Calculated properties

Formula & Symmetry & System & Functional & Remark & Result \\
\hline
zinc-blende AlAs & F-43m & C on As's site next to interstitial H, in its lowest form at each charge & HSE06 hybrid DFT & not checked against measurements & lowest principal elastic dipole moment at charge 0 (positive sign: defect expands the lattice) -8.9 eV; intermediate eigenvalue of the elastic dipole tensor in charge state 0 (positive for lattice expansion) -8.9 eV; largest principal value of the elastic dipole tensor in charge state 0 (positive for lattice expansion) -1.4 eV \\
HfZrO4 & Pc & Al on Zr's site next to C on O's site, an ordered alloy, in its lowest form at each charge & r2SCAN meta-GGA & not checked against measurements & min eig(P_ij), elastic dipole tensor, q = +3, E_F − E_VBM = 0 (positive for expansion) 0.0 eV; middle of the three eigenvalues of the elastic dipole P, charge state q = +3, Fermi level pinned at the VBM, P > 0 for expansion 5.1 eV; maximum eigenvalue of the elastic dipole tensor P_ij for q = +3 and E_F = E_VBM (positive = expansive) 9.2 eV \\
monoclinic HfO2 & - & carbon–carbon defect pair (C_O–C_O), most stable configuration of each charge state & DD-r2SCAN & the supercell may bias an open shell's anisotropy; not checked against measurements & min eig(P_ij), elastic dipole tensor, q = +1, E_F − E_VBM = 0 (positive for expansion) -2.2 eV; middle of the three eigenvalues of the elastic dipole P, charge state q = +1, Fermi level pinned at the VBM, P > 0 for expansion 1.3 eV; maximum eigenvalue of the elastic dipole tensor P_ij for q = +1 and E_F = E_VBM (positive = expansive) 8.3 eV \\
bixbyite In2O3 & Ia-3 & interstitial H next to interstitial O, in its lowest form at each charge & r2SCAN meta-GGA & not checked against measurements & min eig(P_ij), elastic dipole tensor, q = -1, E_F − E_VBM = 0 (positive for expansion) 7.4 eV; middle of the three eigenvalues of the elastic dipole P, charge state q = -1, Fermi level pinned at the VBM, P > 0 for expansion 14.6 eV; maximum eigenvalue of the elastic dipole tensor P_ij for q = -1 and E_F = E_VBM (positive = expansive) 14.6 eV \\